Sr4GeS5 (space group I4, No. 79), neutral S vacancy (V_S) (5-fold site), 40 atoms per supercell, pure elements as reference
functional: LAK
remark: doubtful: it includes the strain energy of another functional's geometry
formation enthalpy: 3.99 eV

Bi4SeS2 (space group R-3m, No. 166), neutral antisite S on the Se sublattice (S_Se), 28 atoms per supercell, pure elements as reference
functional: r2SCAN+D4
remark: doubtful: it includes the strain energy of another functional's geometry
formation enthalpy: -0.06 eV

Ti2CoNiSi2 (space group Pmc21), neutral Ni-on-Ti antisite (next to 4 Co, 2 Ni and 5 Si), 24-atom cell, from the pure elements
functional: HSE06
remark: doubtful: it includes the strain energy of another functional's geometry
formation enthalpy: 1.93 eV

ordered Ta0.5Nb0.5Mo3 (space group P4/mmm, No. 123), neutral antisite Ta on the Nb sublattice (Ta_Nb), 32 atoms per supercell, pure elements as reference
functional: PBEsol
formation enthalpy: -0.12 eV